| Crystal | Space group | Case | Theory | Remark | Result |
|---|---|---|---|---|---|
| one H substituting for O in amorphous In-Ga-Zn oxide (In:Ga:Zn = 5:1:6) | - | mean over 3 sites with 1 In + 1 Ga + 1 Zn around the site | HSE06 hybrid DFT | a learned potential made the glass; not checked against measurements; the RPA puts such levels lower in energy; leaves out sites that trap nothing; some of its traps are shallow in r2SCAN, and may ionise in a larger cell | transition level below conduction band (+1/-1) -0.99 eV; transition level below conduction band (+1/-1, after any downhill hop at each charge) -1.24 eV |
| fluorine-terminated m-HfO2(-111) with a F surface density of 18.3 nm⁻² | - | ligand transfer F* + AlCl(CH3)2 → CH3* + AlFCl(CH3), which hands CH3 to a top Hf atom (originally bonded to 5 F and 3 O; already with 2 CH3 in place of as many F), A = 1.31 nm² per surface cell | ωB97M-V//r2SCAN+rVV10 | r2SCAN+rVV10 missed its lab check on barriers; a higher saddle may lie on the way; a surface atom is also pulled from its site; the barrier may be largely the molecule's release from another site; the starting surface has a lower form; the surface is metastable, as it has a lower form | activation barrier (from the adsorbed state) 1.53 eV; transition-state energy (relative to the separated reactants) 0.04 eV; reverse barrier (from the adsorbed products) 1.11 eV; overall barrier (largest rise from any state to a later one, desorption included) 2.65 eV |
| amorphous Al2O3 between TiN(001) electrodes with 5.2 more O per nm² | - | Al atom (bonded to 3 O at 1.72 to 1.77 Å and 1 N at 1.88 Å; bonded to the added N; 2.6 Å into the amorphous Al2O3 from the electrode's outer plane) at interstitial N (1.0 Å outside the electrode's outer plane) in a stack | r2SCAN ΔSCF | atoms' shifts narrowly missed their lab check; one small model of the interface; the stack has a lower, rebuilt form; includes a wider rearrangement of the stack; atoms move off their sites; the oxide's binding energies are probably too high | core-level Al 2p binding energy (from the Fermi level, calibrated to one measured line) 73.61 eV |
| wurtzite beryllium oxide | - | interstitial F atom | DD-RSH-CAM | a lower state may be missing; the host's gap may be too wide; this method missed its lab check | transition level above valence band (+1/-1) 4.75 eV; transition level below conduction band (+1/-1) 6.92 eV |
| tetragonal dititanium nitride | P42/mnm | Li diffusing by the vacancy mechanism, substituting for Ti, as a complex with a vacant Ti site | RPBE on r2SCAN geometries | the same calculation in r2SCAN missed its lab check | activation energy of diffusion at a fixed vacancy concentration 1.94 eV |
| GeSi3 | P-4m2 | Y on Si's site, an ordered alloy, on the 2g site with 2 Si + 2 Ge neighbours at a mean 2.38 Å | DD-RSH-CAM | this method missed its lab check | highest stable charge 1 e; lowest stable charge -1 e |
| antimony-doped SiGe (F-43m) with a dopant concentration of 2.2×10²⁰ atoms/cm³ (0.926% of the germanium replaced) | - | ordered alloy host at its undoped r2SCAN lattice constants, with a periodic neutral impurity array | r2SCAN meta-GGA | the same calculation in HSE06 missed its lab check | change from spin-orbit coupling in the optical effective mass (undoped host with as many electrons in rigid bands) -1 % |
| gas-phase dissociation IrCp(C2H4)(CO)⁺ → IrCp(C2H4) + CO⁺ | - | - | ωB97M-V//ωB97X-D3(BJ) | not checked against measurements | dissociation energy at 0 K 9.55 eV |
| the gas-phase dissociative ionization e⁻ + LaCl2Br → LaCl2⁺ + Br + 2 e⁻ | - | - | r2SCAN-D4//ωB97X-D3(BJ) | not checked against measurements | thermochemical threshold energy at 0 K 10.59 eV |
| Cu interstitial in a-GeO2 | - | Fermi level in the centre of the gap | r2SCAN meta-GGA | not checked against measurements; a learned potential made the glass | most stable charge state 1 e |
| substitutional Nb at the Ti site 1.8 Å below the Si-terminated C54-TiSi2(111) surface | - | indexed with a < b < c | r2SCAN+rVV10 on rescaled rev-vdW-DF2 geometries | the same calculation in rev-vdW-DF2 missed its lab check on pure metals; the clean surface is partly reconstructed; reference state: run without spin, though it may be magnetic | segregation energy (from the like site 4.7 Å deep, negative if this site is favored) 0.11 eV |
| gaseous CdF2 | - | name: cadmium difluoride | ωB97M-V//ωB97X-D3(BJ) | - | Cd 5s share of the extra electron's orbital in the relaxed anion 64 %; F 2p share of the extra electron's orbital in the relaxed anion 14 %; share of the extra electron's orbital in the relaxed anion that lies outside the free atoms' occupied shells 19 %; root-mean-square radius of the extra electron's orbital in the relaxed anion 2.0 Å |
| orthorhombic HZO | Cmmm | interstitial Zn atom | DD-RSH-CAM | a lower state may be missing; a less sure level; a charge may not be stable; this method missed its lab check | transition level above valence band (+2/+1) 5.81 eV; transition level below conduction band (+2/+1) 0.64 eV; transition level above valence band (+1/0) 6.01 eV; transition level below conduction band (+1/0) 0.44 eV |
| Sn at the Σ3 (111)[1-10] symmetric tilt grain boundary in bcc Mo | - | substituting on the most compressed Mo site, one solute atom per 0.69 nm² | r2SCAN meta-GGA | this method missed its lab check | segregation energy from a substitutional site in bulk Mo (negative if bound) -0.22 eV |
| gas-phase reaction Be(NMe2)2 → Be(NMe2) + NMe2 | - | - | a collision-limit estimate on CCSD(T)//PBE0-D3(BJ) | not checked against measurements | log10 of an upper bound on the high-pressure rate constant in s⁻¹ (200 °C) -27.6; log10 of an upper bound on the high-pressure rate constant in s⁻¹ (300 °C) -19.3; log10 of an upper bound on the high-pressure rate constant in s⁻¹ (400 °C) -13.5 |
| Sn-alloyed polar Pca2₁ ZrO2 with Sn on 6.25% of cation sites | - | fully relaxed, one Zr30Sn2O64 SQS, uniform shift-across (SA) switching path through Pbcm, O passing through the cation planes | DFT (PBEsol) | the same calculation in r2SCAN+rVV10 missed its lab check; real films switch at far lower fields | intrinsic coercive field from the path's steepest slope (forward) 14.0 MV/cm; intrinsic coercive field from the path's steepest slope (backward) 13.9 MV/cm |
| CH3C(CH)C(CH2)CH3/Ru(10-15) | - | - | r2SCAN+rVV10//rev-vdW-DF2 | the same calculation in rev-vdW-DF2 missed its lab check | formation energy (against CH4(g) and H2(g)) 3.78 eV |
| diamond (carbon) | - | interstitial H atom, lowest-energy configuration for each charge state | r2SCAN meta-GGA | - | lowest principal value of the elastic dipole (positive if it expands the crystal) (charge -1, Fermi level at the valence band top) 2.3 eV; middle principal value of the elastic dipole (positive if it expands the crystal) (charge -1, Fermi level at the valence band top) 2.3 eV; highest principal value of the elastic dipole (positive if it expands the crystal) (charge -1, Fermi level at the valence band top) 41.6 eV |
| one oxygen atom incorporated on the molybdenum sublattice of tetragonal MoSi2 at 3.1 Å below the silicon-terminated (112) face | - | O moves off-site on relaxation | BEEF-vdW on rescaled rev-vdW-DF2 geometries | the same calculation in rev-vdW-DF2 missed its lab check on pure metals | substitution energy (O taken from gaseous H2O minus H2, Mo returned to solid Mo) 3.26 eV; segregation energy (from the like site 5.0 Å deep, negative if this site is favored) -0.81 eV |
| hexagonal pentatitanium trisilicide | P63/mcm | Co-for-Si substitution | r2SCAN meta-GGA | - | magnetic moment of Co 1.12 μB; relaxation volume -1.7 Å³; shortest Co-Ti distance 2.57 Å; shortest Co-Si distance 2.91 Å |
| (0001)-oriented β-Si3N4 with surface concentrations of 6.0 × 10¹⁴ NH2/cm² and 6.0 × 10¹⁴ NH/cm² | - | surface N atom (bonded to H and Si, and to Si of the adsorbate; donating an H bond to N; level with the adsorbate-free surface's top heavy atom) beside the adsorbed product of the step N-H* + Si(nPr)Cl3 → N-Si(nPr)Cl2* + HCl, θ = 0.67 nm⁻² | r2SCAN on r2SCAN+rVV10 geometries | the product may have lower forms | Bader charge of N (ground state) -2.03 e; Bader charge of N (with the core hole, counting its charge) -1.59 e |
| one Nb atom on suspended single-layer 1H-MoS2 with a vacancy cluster of one Mo plus its six nearest-neighbour S atoms | - | - | rev-vdW-DF2 on r2SCAN+rVV10 geometries | the same calculation in r2SCAN+rVV10 missed its lab check; includes a lasting relaxation of the sheet; the empty opening is metastable | binding energy (at its deepest site, against the free atom, positive if bound) 8.97 eV; energy relative to the free atom (at the transition state for passing through) -8.38 eV; energy relative to an adatom on the pristine sheet (at its deepest site) -6.00 eV; energy relative to an adatom on the pristine sheet (at the transition state for passing through) -5.41 eV |
| Ta | Im-3m | step along [1-11] on the (110) surface, unreconstructed, one layer high, from the vicinal (6 5 -1) surface with terraces 14.7 Å wide | r2SCAN+rVV10 on rescaled PBEsol geometries | run without spin, though a magnetic state lies lower; such dipoles came out smaller than the few measured ones | step dipole moment per period (positive if it lowers the work function) 0.406 D |
| the gas-phase dissociation SnCl3(NiPr2)⁺ → SnCl3⁺ + NiPr2 | - | - | ωB97M-V//ωB97X-D3(BJ) | not checked against measurements; the ion is at best metastable | dissociation energy at 0 K 3.26 eV |